MGGAC predicts that tetragonal CoGaSc2 [P4/mmm] has a net magnetization of 0.2 μ_B/atom. DFT-LDA predicts that tetragonal Al3Fe2Pt [P4/mmm] has a net magnetization of 0.1 μ_B/atom. r2SCAN meta-GGA predicts that MnCuZn6 [P4/mmm] has a net magnetization of 0.5 μ_B/atom. DFT (PBEsol) gives orthorhombic Cu2FeS4Sn [Fmm2] a net magnetization of 0.0 μ_B/atom. DFT (PBEsol) predicts that hexagonal CsEuTe2 [P63/mmc] has a net magnetization of 1.5 μ_B/atom. r2SCAN+SOC predicts that Co5Mo3 [P4/mmm] (remark: not the ground state) has a net magnetization of 0.8 μ_B/atom. WC predicts that gamma-MnS [P63mc] (at 1.5 GPa) (remark: not the ground state; doubtful: differences from other cells or methods may come from unequal k-meshes, smearings or other settings) has a net magnetization of 2.4 μ_B/atom. DFT (PBEsol) predicts that Fe3Co2Ni7 [C2] (+2% biaxial strain in the (001) plane, other dimensions held) has a net magnetization of 1.3 μ_B/atom. optB88-vdW predicts that beta-O (at a pressure of 0.5 GPa) has a net magnetization of 1.0 μ_B/atom. WC predicts that Mn2NiZnC [P4/mmm] (spins up-up-down) has a net magnetization of 0.3 μ_B/atom. r2SCAN meta-GGA gives HfVO4 [C2/m] (+0.8% biaxial strain in the (001) plane) a net magnetization of 0.2 μ_B/atom. r2SCAN+SOC gives tetragonal Al2Co4MoTa [P4/mmm] a net magnetization of 0.6 μ_B/atom. rSCAN predicts that cubic CrH3 [Pm-3m] has a net magnetization of 0.7 μ_B/atom. DFT-LDA predicts that monoclinic Br2Cl4HOs [C2/m] has a net magnetization of 0.4 μ_B/atom. r2SCAN+rVV10 predicts that tetragonal MnSe4SiTl2 [I-42m] has a net magnetization of 0.0 μ_B/atom. r2SCAN meta-GGA gives MnFe2PtNi4 [P4/mmm] a net magnetization of 1.7 μ_B/atom. HISS gives monoclinic As4Fe2MoTi [Pm] a net magnetization of 0.8 μ_B/atom. HISS gives orthorhombic ordered EuMg0.5Zn0.5Al3 [C222] ((100)-plane biaxial strain: +1.5%) a net magnetization of 1.4 μ_B/atom. WC predicts that tetragonal Co2Mg3Mn [P4/mmm] has a net magnetization of 1.0 μ_B/atom. r2SCAN meta-GGA gives tetragonal CoP2U [P4/nmm] a net magnetization of 0.6 μ_B/atom. HSEsol gives rhombohedral Co2FeNi2 [R3m] (remark: doubtful: the run may have ended in a false, metastable or unconverged electronic or spin state) a net magnetization of 1.7 μ_B/atom. r2SCAN meta-GGA predicts that tetragonal CdCrO10Si4 [P4/ncc] has a net magnetization of 0.2 μ_B/atom. DFT-LDA predicts that cubic Ba2FeHfO6 [Fm-3m] has a net magnetization of 0.2 μ_B/atom. HSE06+D3(BJ) gives TaVS4 [C2/m] a net magnetization of 0.3 μ_B/atom.